First-principles data

compound	symmetry	case	method	remark	surface energy per unit area [J/m²]
YZr3N4	R-3m	(01-15) surface plane	r²SCAN	-	1.84
Hg4Ti6Ta4O25	C2	(100) surface plane	r2SCAN+U	may be polar	0.77
W2CoSn	I4/mmm	(001) surface plane	r²SCAN	-	0.27
Ba5Ge4S3	P21/m	(011) surface plane	r²SCAN	-	0.40
MgCu2Si2	I4/mmm	(112) surface plane	r²SCAN	-	1.07
Nb2S3	Pc	(100) surface plane	r²SCAN	-	0.06
Pr4O3I4	Pmm2	(012) surface plane	r2SCAN+rVV10	perhaps lowered by a distortion	0.55
CdSnSbP	Cc	(021) surface	r2SCAN+rVV10	-	0.57
SrScHf2N4	C2/m	(001) surface plane	r²SCAN	-	1.26
RaCN2	R-3m	(11-23) surface plane	r2SCAN+rVV10	-	0.49
RbBa7Sc4Nb4O24	Cm	(110) surface	r²SCAN	-	0.99
Pt3Ga2Si4	Pmmn	(031) surface plane	r²SCAN	-	1.01
Hg2CdZn2Be3Te8	P-4	(103) surface	r2SCAN+rVV10	-	0.54
Mn5Ga2Al	I4/mmm	(116) surface plane	r²SCAN	-	1.53
Al3O3(PO4)	R3m	(11-20) surface plane	r²SCAN	-	2.38
FeCoGe2	P21	(010) surface plane	r²SCAN	-	1.23